DFT results

Within PBE, the (001) surface plane of Ta3Ge5Si (C2) (6.8 Å thick) is found to have a density of states within about 0.2 eV of the Fermi level of 0.677 states/eV per atom.
Within PBEsol, the (10-10) surface plane of Au2CuSn3 (P-3m1) (11.1 Å thick) is found to have a work function of 4.38 eV.